According to RS-DDH, substitutional Ag on the vanadium site (Ag_V) in zircon-type gadolinium vanadate (1 in 6) has a theoretical electronic gap between occupied and empty levels of 2.041 eV, a total spin magnetic moment of the cell of 44 μB and a largest local spin magnetic moment μ_spin of 6.943 μB.
At the r²SCAN level, a (101)-oriented O1 Sc2 surface (space group I4₁/amd) (11.9 Å film) shows a density of states within about 0.2 eV of the Fermi energy of 0.818 states/eV per atom.
At the GGA-PBEsol level, Ru4 Ta1 Ti3 (space group P4/mmm) shows a density of states within about 0.2 eV of the Fermi energy of 0.450 states/eV per atom, a shear modulus (VRH average) of 109.9 GPa, a Hill-averaged Young's modulus of 286.3 GPa, a C11 of 412.5 GPa, a C12 of 145.7 GPa and a C13 of 156.6 GPa.
According to HSE, neutral Rh on the Hf site (RhHf) (next to 9 Hf and 4 Rh) in Cu1 Hf4 Rh1 (space group P4/mmm) (24-atom cell, from the pure elements) (remark: doubtful: it includes the strain energy of another functional's geometry) has a formation enthalpy of 0.01 eV.
At the r²SCAN level, a 2D slab of S4 Sb6 Se2 Te3 (remark: doubtful) shows an EA of 4.27 eV.
According to r²SCAN, a neutral Al-on-As antisite (next to 1 Al and 3 In) in In3GaAl2As6 (space group Cm) (36-atom cell) (remark: doubtful) has a total spin magnetic moment of the cell of 0.333 μB and a largest local spin magnetic moment μ_spin of 0.059 μB.
At the r²SCAN+SOC level, La substituting for Mo in MoN (space group P3m1) (1 in 18) shows a density of states within about 0.4 eV of the Fermi energy of 0.478 states/eV per atom.
At the EAM (force field) level, the (10-10) surface of Ni2Cu3Al3 (space group P-62m) (11.2 Å film) shows a surface energy per unit area of 1.40 J m-2.
At the r²SCAN level, N1 Si3 Ta5 (space group P6₃/mcm) shows a density of states within about 0.4 eV of the Fermi energy of 0.343 states/eV per atom.
At the r²SCAN level, substitutional Zn on the Ge site (ZnGe) in beta-germanium nitride (1 in 18) shows a substitutional energy of 3.44 eV.
At the GGA-PBEsol level, the (110) surface of Sn2OFBr (space group Cmme) (5.1 Å film) shows an ionisation energy of 5.20 eV.
According to r²SCAN, substitutional Ag on the Cd site (AgCd) (site 2 of 4) in Cd4 S3 Se5 Zn4 (space group P3m1) (8.33% Ag) has a lattice constant a of 4.065 Å, a lattice constant c of 27.18 Å, a ⟨d⟩ from the doped site to its 4 NNs of 2.556 Å and a relative change in volume per atom of -0.568 %.
According to HSE, ordered Sr₄Te₀.₅Se₂.₅ (space group C2/m) has a theoretical energy gap of 0.00 eV.
According to HSEsol, a neutral Sn interstitial (Snᵢ) in As1 S1 Sn4 Te2 (space group P2/m) (32-atom cell) has a density of states within about 0.4 eV of the Fermi energy of 0.224 states/eV per atom.
According to r²SCAN+D3(BJ)+SOC, substitutional Ga on the Cd site (GaCd) (site 2 of 5) in ordered Cd₀.₆₂₅Zn₀.₃₇₅S (space group P3m1) (1 in 15) has a substitutional energy of 1.00 eV.
At the EAM (force field) level, the (100) surface of Ta5Mo (space group C2/m) (14.7 Å film) shows a surface energy per unit area of 2.51 J m-2.
According to mBEEF, Ca2 Ir1 La1 (space group Pnma) has a density of states within about 0.4 eV of the Fermi energy of 0.781 states/eV per atom.
According to HSE, Au1 Co1 O2 (space group P6₃/mmc) has an average volume per atom of 10.9 Å³/atom.
At the WC level, a (010)-oriented ordered Cd₀.₈Hg₀.₂Te surface (space group Cm) (4.6 Å film) shows an EA of 3.29 eV.
At the r²SCAN+D3(BJ) level, a 2D slab of B1 Ga1 N1 P1 (space group C2/m) (5 layers) shows an ionisation energy of 5.54 eV.
At the r²SCAN level, the (11-20) surface of Al2NP (space group R3m) (8.7 Å film) shows a surface energy per unit area of 0.52 J m-2.
According to GGA-PBEsol, a neutral Nb vacancy in Nb4AlB (space group P4/mcc) (24-atom cell) has a density of states within about 0.4 eV of the Fermi energy of 0.670 states/eV per atom.
According to GGA-PBEsol, a neutral Ni monovacancy (VNi) (next to 1 Ni and 11 Pt) in Ni3 Pt13 (space group Amm2) (32-atom cell, Ni-rich) has a formation enthalpy of 1.25 eV.
At the HSE level, Al2 C1 Y6 (space group Fm3̄m) shows a theoretical energy gap of 0.00 eV.
At the GGA-PBEsol level, Mn6 Mo1 Si3 W2 (space group C2/m) shows a speed of sound (longitudinal, polycrystalline) of 6.783 km/s, a transverse wave speed cT in a polycrystalline solid of 3.687 km/s and a Debye characteristic temperature from elastic data of 537.8 K.
According to DFT-LDA, Mg3Y3Au2Ag (space group P-62m) has a density of states within about 0.4 eV of the Fermi energy of 0.793 states/eV per atom.
At the r²SCAN level, a (110)-oriented Ti1 W3 surface (space group Fm3̄m) (11.1 Å film) shows a work function Φ of 4.78 eV.
At the HSE level, Co5 Ru1 Ta1 Ti1 (space group Pmm2) shows a density of states within about 0.4 eV of the Fermi energy of 0.596 states/eV per atom.
At the optB88-vdW level, the (100) surface of PtSnSe (space group Pca21) (12.5 Å film) (remark: doubtful: it includes the strain energy of another functional's geometry) shows a surface energy per unit area of 1.15 J m-2.
At the WC level, a (110)-oriented Mo2 Ta1 surface (space group P4/mmm) (6.7 Å film) shows a density of states within about 0.2 eV of the Fermi energy of 1.180 states/eV per atom.
According to r²SCAN, a (010)-oriented P1 Pd2 surface (space group Cmc2₁) (8.3 Å film) (remark: doubtful) has a density of states within about 0.2 eV of the Fermi energy of 0.399 states/eV per atom.
At the HSE level, a (010)-oriented Au1 Se3 Sr1 Y1 surface (space group P2₁/m) (10.2 Å film) shows an ionisation energy of 5.81 eV.